Formula  Functional  Remark  E_seg relative to the most stable bulk Ru site (negative = bound) [eV]
Mg diffusion along the (112̄2)[11̄00] symmetric tilt grain boundary in hcp Ru  PBEsol  the same calculation in r2SCAN missed its lab check  -0.50